Task: estimate the DFT-PBEsol result for Hf2NbVN4 [P-1] (P-1 order with 80% unlike pairs).
Answer: N(E) within ~0.4 eV of E_F 0.283 states/eV per atom and E − E(Cm ordering) -3.463 meV per atom

Task: estimate the DFT (r2SCAN) result for CeAu4ZnGa [P42/mmc].
Answer: N(E) within ~0.4 eV of E_F 0.703 states/eV per atom, spin polarization near E_F 48.24 % and max. atomic spin moment m_s 0.882 μ_B

Task: estimate the PBEsol+SOC result for Fe11Si [Cmmm] (moments aligned ferromagnetically).
Answer: N(E) within ~0.4 eV of E_F 0.911 states/eV per atom, max. atomic spin moment m_s 2.319 μ_B and largest magnitude of the atomic orbital moment μ_L 0.045 μ_B

Task: estimate the DFT-PBEsol result for Ti2Mn2Ir2GaSi [C222] (magnetic ordering: UUD) (remark: doubtful).
Answer: N(E) within ~0.4 eV of E_F 0.742 states/eV per atom and max. atomic spin moment m_s 0.410 μ_B

Task: estimate the DFT-PBEsol result for Fe5Ge2 [Ibam].
Answer: N(E) within ~0.4 eV of E_F 0.890 states/eV per atom, spin polarization near E_F -12.57 % and max. atomic spin moment m_s 2.345 μ_B

Q: What does DFT (r2SCAN) give for FeCo9Pt2 [P3m1] (+1% equibiaxial strain in (11-20))?
A: The N(E) within ~0.4 eV of E_F is 0.758 states/eV per atom, the spin polarization near E_F is -65.60 % and the max. atomic spin moment m_s is 3.066 μ_B.

Task: estimate the hybrid DFT (HSE06) result for Cr2Al [P-3m1] (FM configuration).
Answer: N(E) within ~0.4 eV of E_F 0.389 states/eV per atom and max. atomic spin moment m_s 0.000 μ_B
Experiment gives Cr2Al (I4/mmm) an ordered moment of 0.9 μB (for Cr, neutron diffraction).

Task: estimate the DFT (r2SCAN) result for PbSn2HgTe4 [Cmmm].
Answer: N(E) within ~0.4 eV of E_F 0.272 states/eV per atom and E − E(P2/m ordering) 1.904 meV per atom

Q: What does DFT-PBEsol give for URh2Ge2 [I4/mmm] (under uniaxial strain of +2.4% in the [100] direction)?
A: The N(E) within ~0.4 eV of E_F is 1.597 states/eV per atom, the max. atomic spin moment m_s is 1.970 μ_B, the strain energy E_s is 2.854 meV per atom and the uniaxial stress (tension positive) is 2.532 GPa.

Q: What does DFT (r2SCAN) give for In4Al2N3P3 [P3m1]?
A: The N(E) within ~0.4 eV of E_F is 0.068 states/eV per atom.

Q: What does AM05 give for SrBi4O6Br2 [I4/mmm]?
A: The N(E) within ~0.4 eV of E_F is 0.163 states/eV per atom.

Task: estimate the DFT (r2SCAN) result for Sc3Hf2ZrRu3Ir3 [Imm2] (-0.75% equibiaxial strain in (010)).
Answer: N(E) within ~0.4 eV of E_F 0.279 states/eV per atom, strain energy E_s 1.979 meV per atom and mean in-plane stress (negative in compression) -2.577 GPa